Simulation summary

Compound; Symmetry; Method; Remark; Result
Y4PtGa3; Pmm2, #25; r²SCAN; metallic, and in good metals electrons carry most of the heat; "bulk over shear modulus 2.45; longitudinal sound speed 4.24 km/s; transverse sound speed 2.18 km/s; mean sound speed 2.44 km/s; Debye temperature 254 K; minimum lattice thermal conductivity 0.58 W/(m K)"
NiPt4Al; Cmmm; r²SCAN; -; "electrons per atom (filled shells, Ni 3d) 8.7; band centre from the Fermi level (filled shells, Ni 3d) -2.16 eV; electrons per atom (filled shells, Pt 5d) 9.0; band centre from the Fermi level (filled shells, Pt 5d) -3.53 eV; electrons per atom (filled shells, Al 3p) 2.2; band centre from the Fermi level (filled shells, Al 3p) -4.95 eV"
KTlAl2Cl8; R-3; r2SCAN+rVV10 shifted to the HSE06 gap; -; "refractive index at 589 nm (across c) 1.71; refractive index at 589 nm (along c) 1.72"
SnNb5Se8; C2/m; r²SCAN; -; energy of formation -0.85 eV/atom
Tl2PaBr4F2; C2/m, #12; r2SCAN+rVV10; -; energy of formation -2.01 eV/atom
C13H12ClN3O3; Cc, #9; r2SCAN + SOC; -; "valence spin splitting 0.00 meV; conduction spin splitting 0.00 meV"
NaPuO(PO4); C2/c, #15; r2SCAN+U; -; "energy above hull 36 meV/atom; density 5.41 g/cm³"
SrWO4; P21/c, #14; r²SCAN; -; mean electron mass 2.50 m_e
CdMnSe2; P3m1, #156; r2SCAN+rVV10; -; "energy above hull 23 meV/atom; cohesive energy 3.35 eV/atom; density 5.09 g/cm³"
SrGa3Ge; I4mm, #107; r²SCAN; -; mean interband ε2 from 800 to 2500 nm 32
YAgSi; Pnma, #62; r²SCAN; -; "permittivity at 633 nm (ε1) 7.2; permittivity at 633 nm (ε2) 24"
CaBi2O(BO3)2; Pnma, #62; r2SCAN+rVV10; -; "electrons per atom (filled shells, O 2p) 5.0; band centre from the valence band top (filled shells, O 2p) -2.67 eV"